DFT results

r2SCAN meta-GGA run on Ca4SiN4 (P2_1/c), neutral N monovacancy finished: ΔM_tot per vacancy = 1 μ_B
r2SCAN meta-GGA run on Ca2Pd6Sb (R-3m), neutral Ca monovacancy finished: ΔM_tot per vacancy = 0.00 μ_B
r2SCAN meta-GGA run on Ni2Co3O8 (Imm2), neutral O monovacancy finished: ΔM_tot per vacancy = 0.00 μ_B
r2SCAN meta-GGA run on Ba2IrO5 (Pnma), neutral O monovacancy finished: ΔM_tot per vacancy = 0.00 μ_B
r2SCAN+U run on monoclinic Gd2MoO6, neutral O monovacancy finished: ΔM_tot per vacancy = 0.00 μ_B
r2SCAN meta-GGA run on VMoO3 (R3c), neutral O monovacancy finished: ΔM_tot per vacancy = 0.00 μ_B
r2SCAN+rVV10 run on AgZn3InS5 (P1), neutral Ag monovacancy finished: ΔM_tot per vacancy = 0.00 μ_B
r2SCAN+U run on Fe2GeO5 (P-1), neutral O monovacancy finished: ΔM_tot per vacancy = 0.00 μ_B
r2SCAN meta-GGA run on Co4Ta2O9 (P-3c1), neutral O vacancy finished: ΔM_tot per vacancy = 2 μ_B
r2SCAN meta-GGA run on BaNb4O6 (P4/mmm), neutral O monovacancy finished: ΔM_tot per vacancy = 0.00 μ_B
r2SCAN meta-GGA run on Sc4InN3 (P6_3/mmc), neutral N monovacancy finished: ΔM_tot per vacancy = 0.00 μ_B
r2SCAN meta-GGA run on Sc6SiS4 (Cmcm), neutral S monovacancy finished: ΔM_tot per vacancy = 0.00 μ_B